Computed values

We ran one-shot HSE06 on r2SCAN+rVV10 orbitals and geometries on a free-standing Hf$_{0.5}$Zr$_{0.5}$O$_2$ slab (parent phase: polar orthorhombic Pca21, orientation: (001), cation layers: 6) (polar axis c, Hf and Zr in alternate planes, 1×2 cell, with 2 × (OH⁻ added on the positive face and H⁺ added on the negative face), doped with 2 Y for Hf and 1 O vacancy per 53 Å² cell, dopants in the outermost cation layer at the polarization's negative face) (remark: the same calculation in r2SCAN+rVV10 missed its lab check; the doped film is only metastable with the dopants in the middle; includes a lasting rearrangement of the host with the dopants in the middle) and found that its segregation energy from the film's middle (negative if favorable) is -0.338 eV per Y.
We ran r2SCAN+rVV10 on a free-standing (001) film of 6 cation layers cut from monoclinic (P21/c) HfO2 (2×1 cell, bare, doped with 2 Y for Hf and 1 O vacancy per 53 Å² cell, dopants in the outermost cation layer) (remark: this method missed its lab check; the doped film is only metastable with the dopants in the middle) and found that its segregation energy from the film's middle (negative if favorable) is -1.151 eV per Y.